Simulation summary

With r2SCAN, we obtain for kesterite Ag2ZnSiSe4 (temp. 300 K) a median phonon MFP for thermal transport of 4.7 nm, a median group velocity of heat-carrying phonons of 1.3 km s⁻¹ and a thermal-conductivity-weighted median phonon lifetime of 4.1 ps.
Calculations on Co2TeO3 (space group C2/c, No. 15) (temp. 300 K) with r2SCAN+U yield a median phonon MFP for thermal transport of 44 nm, a median group velocity of heat-carrying phonons of 2.5 km s⁻¹ and a thermal-conductivity-weighted median phonon lifetime of 14 ps.
Calculations on K6CoS4 (space group P6_3mc, No. 186) (temp. 300 K) with r2SCAN+rVV10 yield a median phonon MFP for thermal transport of 28 nm, a median group velocity of heat-carrying phonons of 2.2 km s⁻¹ and a thermal-conductivity-weighted median phonon lifetime of 12 ps.
Calculations on MgAl2Se2S2 (space group R-3m, No. 166) (temp. 600 K) with r2SCAN+rVV10 yield a median phonon MFP for thermal transport of 27 nm, a median group velocity of heat-carrying phonons of 2.7 km s⁻¹ and a thermal-conductivity-weighted median phonon lifetime of 8.9 ps.
Calculations on Ti3SnO8 (space group P2, No. 3) (temp. 600 K) with r2SCAN yield a median phonon MFP for thermal transport of 16 nm, a median group velocity of heat-carrying phonons of 3.8 km s⁻¹ and a thermal-conductivity-weighted median phonon lifetime of 3.4 ps.
With r2SCAN, we obtain for SrPtIrO6 (space group P312, No. 149) (temp. 300 K) a median phonon MFP for thermal transport of 31 nm, a median group velocity of heat-carrying phonons of 2.3 km s⁻¹ and a thermal-conductivity-weighted median phonon lifetime of 14 ps.
With r2SCAN, we obtain for GdScO3 (space group R-3, No. 148) (temp. 300 K) a median phonon MFP for thermal transport of 89 nm, a median group velocity of heat-carrying phonons of 3.1 km s⁻¹ and a thermal-conductivity-weighted median phonon lifetime of 21 ps.
Calculations on VO(OH)2 (space group C2/c) (at 600 K) with r2SCAN+U+rVV10 yield a median phonon MFP for thermal transport of 11 nm, a median group velocity of heat-carrying phonons of 3.7 km s⁻¹ and a thermal-conductivity-weighted median phonon lifetime of 2.9 ps.
With r2SCAN, we obtain for ZrGe (space group Pnma, No. 62) (temp. 600 K) a median phonon MFP for thermal transport of 15 nm, a median group velocity of heat-carrying phonons of 2.6 km s⁻¹ and a thermal-conductivity-weighted median phonon lifetime of 5.6 ps.
Calculations on ordered Ta0.5Nb0.5ON (space group C2/m, No. 12) (temp. 600 K) with r2SCAN yield a median phonon MFP for thermal transport of 16 nm, a median group velocity of heat-carrying phonons of 3.0 km s⁻¹ and a thermal-conductivity-weighted median phonon lifetime of 4.0 ps.
With r2SCAN+rVV10, we obtain for Ca2BiF (space group P2_1/c, No. 14) (temp. 300 K) a median phonon MFP for thermal transport of 36 nm, a median group velocity of heat-carrying phonons of 2.0 km s⁻¹ and a thermal-conductivity-weighted median phonon lifetime of 14 ps.
With r2SCAN+rVV10, we obtain for Rb2CaEuSb2 (space group P-4m2, No. 115) (temp. 300 K) a median phonon MFP for thermal transport of 23 nm, a median group velocity of heat-carrying phonons of 1.5 km s⁻¹ and a thermal-conductivity-weighted median phonon lifetime of 14 ps.
With r2SCAN, we obtain for Y3InO6 (space group Cmc2_1, No. 36) (temp. 300 K) a median phonon MFP for thermal transport of 19 nm, a median group velocity of heat-carrying phonons of 2.7 km s⁻¹ and a thermal-conductivity-weighted median phonon lifetime of 6.6 ps.
With r2SCAN, we obtain for Cr23C6-type Co23B6 (temp. 600 K) a median phonon MFP for thermal transport of 14 nm, a median group velocity of heat-carrying phonons of 3.0 km s⁻¹ and a thermal-conductivity-weighted median phonon lifetime of 4.8 ps.
With r2SCAN+U, we obtain for Mn3SnO8 (space group P63mc) (at 300 K) a median phonon MFP for thermal transport of 160 nm, a median group velocity of heat-carrying phonons of 3.5 km s⁻¹ and a thermal-conductivity-weighted median phonon lifetime of 45 ps.
Calculations on SrNi2TeO6 (space group R3, No. 146) (temp. 300 K) with r2SCAN+U yield a median phonon MFP for thermal transport of 62 nm, a median group velocity of heat-carrying phonons of 3.2 km s⁻¹ and a thermal-conductivity-weighted median phonon lifetime of 14 ps.
Calculations on ZrO2 (space group Pca21) (at 600 K) with r2SCAN yield a median phonon MFP for thermal transport of 11 nm, a median group velocity of heat-carrying phonons of 3.6 km s⁻¹ and a thermal-conductivity-weighted median phonon lifetime of 2.8 ps.
Calculations on ordered GeSe0.5S0.5 (space group R3m, No. 160) (temp. 300 K) with r2SCAN+rVV10 yield a median phonon MFP for thermal transport of 6.1 nm, a median group velocity of heat-carrying phonons of 2.0 km s⁻¹ and a thermal-conductivity-weighted median phonon lifetime of 2.7 ps.
With r2SCAN+U, we obtain for BaNiCr2O8 (space group R-3, No. 148) (temp. 300 K) a median phonon MFP for thermal transport of 16 nm, a median group velocity of heat-carrying phonons of 2.3 km s⁻¹ and a thermal-conductivity-weighted median phonon lifetime of 5.9 ps.
Calculations on ScCrS3 (space group R-3, No. 148) (temp. 600 K) with r2SCAN yield a median phonon MFP for thermal transport of 22 nm, a median group velocity of heat-carrying phonons of 3.3 km s⁻¹ and a thermal-conductivity-weighted median phonon lifetime of 5.4 ps.
With r2SCAN+rVV10, we obtain for AgS2 (space group C2/m) (at 600 K) a median phonon MFP for thermal transport of 8.7 nm, a median group velocity of heat-carrying phonons of 1.8 km s⁻¹ and a thermal-conductivity-weighted median phonon lifetime of 4.4 ps.
Calculations on K4CdP2 (space group R-3m, No. 166) (temp. 300 K) with r2SCAN+rVV10 yield a median phonon MFP for thermal transport of 25 nm, a median group velocity of heat-carrying phonons of 2.0 km s⁻¹ and a thermal-conductivity-weighted median phonon lifetime of 10 ps.
Calculations on anorpiment (As2S3) (temp. 300 K) with r2SCAN+rVV10 yield a median phonon MFP for thermal transport of 15 nm, a median group velocity of heat-carrying phonons of 1.7 km s⁻¹ and a thermal-conductivity-weighted median phonon lifetime of 8.2 ps.
Calculations on Ca4AsNTe (space group Cmcm) (at 300 K) with r2SCAN+rVV10 yield a median phonon MFP for thermal transport of 15 nm, a median group velocity of heat-carrying phonons of 2.8 km s⁻¹ and a thermal-conductivity-weighted median phonon lifetime of 4.8 ps.
With r2SCAN+U, we obtain for RbCrV2O7 (space group P2/c, No. 13) (temp. 600 K) a median phonon MFP for thermal transport of 6.4 nm, a median group velocity of heat-carrying phonons of 2.5 km s⁻¹ and a thermal-conductivity-weighted median phonon lifetime of 3.0 ps.
Calculations on CuAlSiSe4 (space group I-4, No. 82) (temp. 600 K) with r2SCAN yield a median phonon MFP for thermal transport of 57 nm, a median group velocity of heat-carrying phonons of 2.4 km s⁻¹ and a thermal-conductivity-weighted median phonon lifetime of 24 ps.
With r2SCAN+rVV10, we obtain for Cs2TiCl6 (space group Fm-3m, No. 225) (temp. 300 K) a median phonon MFP for thermal transport of 12 nm, a median group velocity of heat-carrying phonons of 1.6 km s⁻¹ and a thermal-conductivity-weighted median phonon lifetime of 7.1 ps.
With r2SCAN+U+rVV10, we obtain for CrOCl (space group Pmmn, No. 59) (temp. 600 K) a median phonon MFP for thermal transport of 24 nm, a median group velocity of heat-carrying phonons of 3.8 km s⁻¹ and a thermal-conductivity-weighted median phonon lifetime of 6.0 ps.
With r2SCAN, we obtain for NaP4N7 (space group C2/c) (at 600 K) a median phonon MFP for thermal transport of 31 nm, a median group velocity of heat-carrying phonons of 4.6 km s⁻¹ and a thermal-conductivity-weighted median phonon lifetime of 6.1 ps.
Calculations on MgTi2VO6 (space group R3, No. 146) (temp. 300 K) with r2SCAN+U yield a median phonon MFP for thermal transport of 37 nm, a median group velocity of heat-carrying phonons of 4.4 km s⁻¹ and a thermal-conductivity-weighted median phonon lifetime of 7.0 ps.
Calculations on Ga7S10 (space group R32, No. 155) (temp. 300 K) with r2SCAN yield a median phonon MFP for thermal transport of 180 nm, a median group velocity of heat-carrying phonons of 2.3 km s⁻¹ and a thermal-conductivity-weighted median phonon lifetime of 62 ps.
Calculations on NaTa3O8 (space group Ibam, No. 72) (temp. 300 K) with r2SCAN yield a median phonon MFP for thermal transport of 7.5 nm, a median group velocity of heat-carrying phonons of 2.8 km s⁻¹ and a thermal-conductivity-weighted median phonon lifetime of 2.7 ps.